Simulation summary

KLaAl4Si4 (space group P-3m1) by Meep, on r2SCAN => wire-grid extinction ratio at 365 nm 49.4 dB, wire-grid transmittance at 365 nm 60 %
ZrRuRhGa (space group F-43m), gap: HSE06, wavelength: 365, period: 100, width: 30, height: 150 by Meep, on r2SCAN => wire-grid extinction ratio at 365 nm 53.7 dB, wire-grid transmittance at 365 nm 57 %
Hf4Ru7As6 (space group Amm2) by Meep, on r2SCAN => wire-grid extinction ratio at 365 nm 36.3 dB, wire-grid transmittance at 365 nm 64 %
Hf5Si3B (space group P63/mcm), gap: HSE06, wavelength: 365, period: 100, width: 30, height: 150 by Meep, on PBEsol => wire-grid extinction ratio at 365 nm 33.8 dB, wire-grid transmittance at 365 nm 65 %
TiRuTe (space group F-43m) by Meep, on r2SCAN with the gap of HSE06 => wire-grid extinction ratio at 365 nm 47.0 dB, wire-grid transmittance at 365 nm 60 %
La4Al3O10 (space group I4/mmm) by Meep, on r2SCAN => wire-grid extinction ratio at 365 nm 1.9 dB, wire-grid transmittance at 365 nm 89 %